r2SCAN gives the neutral V(Ti) defect in NbTi₂C₃ in P3̄m1 (calculated in a cell of 24 atoms) an electronic DOS in a window of about ±0.4 eV centered on the Fermi energy of 0.281 states/eV per atom. r2SCAN gives the N(C) defect (site 3 of 5) in Nb₂Si₃C₅ in P3m1 (1/20 substitution) an electronic DOS in a window of about ±0.4 eV centered on the Fermi energy of 0.315 states/eV per atom. PBEsol predicts that a neutral Co-on-Cu antisite in ZrCoCu2 in I4/mmm (36-atom cell) has an electronic DOS in a window of about ±0.4 eV centered on the Fermi energy of 0.381 states/eV per atom. vdW-DF-cx predicts that the neutral V(Si) defect (site 2 of 7) in Sn₄GeSi₇ in Cm (calculated in a cell of 36 atoms) has an electronic DOS in a window of about ±0.4 eV centered on the Fermi energy of 0.175 states/eV per atom. HSE06 predicts that Si substituting for Ru in RuB2 in Pmmn (6.25% Si) has an electronic DOS in a window of about ±0.4 eV centered on the Fermi energy of 0.162 states/eV per atom. WC predicts that an ultrathin sheet of TaSn₃S₆Se₂ has an electronic DOS in a window of about ±0.4 eV centered on the Fermi energy of 0.174 states/eV per atom. HSE12s predicts that a neutral Ir vacancy in Ir2ZnGa in Fm-3m (32-atom cell) has an electronic DOS in a window of about ±0.4 eV centered on the Fermi energy of 0.249 states/eV per atom. PBEsol gives MnZn₂N₃ in Cmc2₁ (remark: not the ground state) an electronic DOS in a window of about ±0.4 eV centered on the Fermi energy of 0.337 states/eV per atom, a spin polarization ratio near the Fermi energy of -20.84 % and a largest single-site spin moment (m_max) of 1.381 μB.